## Ni2GeSi (P2_1/m), (010) slab, slab thickness = 6.7 Å
MACE-MPA-0 (machine-learned potential) results
surface energy: 1.57 J/m2

## TeSe2 (P1)
DFT (LDA) results
energy of mixing from Te and Se in the P3121 structure: -25.07 meV/atom

## CoPdSi2 (P2_1), (100) slab, slab thickness = 13.9 Å
DFT-PBEsol results
computed band gap: 0.00 eV

## CrAu7 (Fm-3m), neutral Au vacancy (next to 12 Au), 32-atom cell, Cr-rich
DFT-PBEsol results
defect formation energy: 0.50 eV

## CdSiH6 (R-3), neutral missing cadmium atom (v(Cd)), relative to the pure elements, supercell of 32 atoms
DFT-PBE results
remark: doubtful
defect formation energy: 1.82 eV

## ZrTiN2 (Pmmn), (010) surface, 8.8 Å film
DFT-r2SCAN results
remark: doubtful: it includes the strain energy of another functional's geometry
surface energy: 1.46 J/m2

## HfTiSi4 (F222), (110) slab, slab thickness = 4.2 Å
DFT-PBEsol results
mean distance to the nearest neighbour: 2.455 Å
distance between the film's outermost nuclei: 3.031 Å
shortest distance between two atoms: 2.389 Å

## cubic CeO2, zirconium dopant on a cerium site (Zr(Ce)), 1-in-8 replacement
DFT-PBE results
lattice constant a: 5.421 Å
mean distance from the doped site to its 8 nearest neighbours: 2.271 Å
change in volume per atom: -2.294 %

## Zr6CN5 (Cmmm), (010) slab, slab thickness = 13.7 Å
DFT-PBE results
remark: doubtful: it includes the strain energy of another functional's geometry
surface energy: 1.30 J/m2

## CaMnSn (P4/nmm)
BLYP results
remark: not the ground state
density of states within about 0.2 eV of the Fermi level: 0.863 states/eV per atom
spin polarisation near the Fermi level: -19.53 %
largest spin moment on one atom: 3.349 μB

## Li2AgPd (Fm-3m), (110) slab, slab thickness = 8.4 Å
PET-OMat-S (machine-learned potential) results
surface energy: 0.74 J/m2

## δ′-Ti2N (I41/amd), (001) surface, 6.6 Å film
optB86b-vdW results
density of states within about 0.2 eV of the Fermi level: 0.688 states/eV per atom

## Ge3Si3N8 (Imm2), neutral hydrogen at an interstitial site (H(i)), 28 atoms/cell
DFT-PBE results
largest shift of a host atom: 0.152 Å

## Mg2CdZnO4 (Cmmm), fluorine dopant on an oxygen site (F(O)) (next to 2 Cd, 2 Mg and 2 Zn), -2% equibiaxial strain parallel to (110), F doping level 25%
DFT-PBEsol results
lattice constant a: 6.116 Å
lattice constant b: 6.942 Å
lattice constant c: 4.314 Å
mean distance from the doped site to its 6 nearest neighbours: 2.266 Å
change in volume per atom: 8.788 %

## Al2B3P5 (Cm), (010) surface, 3.4 Å film
DFT-PBEsol results
surface energy: 0.86 J/m2

## Bi2Te2Se (R-3m), atomically thin sheet, number of layers: 2
PBE+D4 results
ionization energy: 5.00 eV